{"compound": "MnZr3Se7", "space_group": "P-3, no. 147", "method": "r²SCAN+rVV10", "mean surface energy of the equilibrium shape [J/m²]": 0.50, "share of the equilibrium shape on its main form of face [%]": 37, "flatness of the equilibrium shape": 2.09, "elongation of the equilibrium shape": 1, "sphericity of the equilibrium shape": 0.84, "formation energy of a 5 nm particle [eV per atom]": -1.328}
{"compound": "Ba3In2As4", "space_group": "Pnnm, no. 58", "method": "HSEsol", "volume [Å³/atom]": 31.7}
{"compound": "Ni2Si", "space_group": "P-3m1", "method": "r2SCAN meta-GGA", "density [g/cm³]": 7.45, "energy above competing phases [meV/atom]": 131, "cohesive energy [eV/atom]": 5.06, "states at Fermi level [per eV per atom]": 0.50, "measured": "Ni2Si (Pnma): density 7.4 g/cm³ (300 K)"}
{"compound": "Zn3Be8GaTe12", "space_group": "P1, no. 1", "method": "r2SCAN meta-GGA", "electron mass in the lightest direction [mₑ]": 0.99, "electron mass in the heaviest direction [mₑ]": 16.75, "electrons' distance to the next band at their edge [eV]": 0.82, "electrons' least distance to the next band, among the states near their edge [eV]": 0.55, "distance from the electrons' edge to the other spin's [eV]": 0.00, "hole mass in the lightest direction [mₑ]": 1.73}
{"compound": "(110)-oriented L12 NbRh3 surface", "method": "r2SCAN meta-GGA", "surface energy [J/m2]": 2.75}
{"compound": "NaCuTe", "space_group": "I41md", "system": "(110) surface", "method": "the study of adsorption in HSE06+D4 (starting from r²SCAN's structures)", "adsorption energy of CO by HSE06+D4 [eV]": -0.70}
{"compound": "MoRu5Al7", "space_group": "P4/nmm", "system": "(001) surface", "method": "r2SCAN meta-GGA", "surface energy [J/m2]": 1.35}
{"compound": "(101)-oriented Ag16PbMg8Ge7Se32 surface", "space_group": "P-4, no. 81", "method": "r2SCAN meta-GGA", "remark": "may be polar", "surface energy [J/m2]": 0.43}
{"compound": "gamma2-Mn5Al8", "method": "r2SCAN meta-GGA", "shear modulus [GPa]": 62, "Young's modulus [GPa]": 150}
{"compound": "Y2Zr6N9", "space_group": "P-31m, no. 162", "method": "r2SCAN meta-GGA", "net magnetic moment [μB/atom]": 0.00}
{"compound": "Li4Fe3CrO8", "space_group": "P-4m2, no. 115", "method": "r²SCAN+U", "net magnetic moment [μB/atom]": 0.00}
{"compound": "Zn3GaS4Cl", "space_group": "I-4, no. 82", "method": "HSE06 hybrid DFT", "theoretical band gap [eV]": 3.15}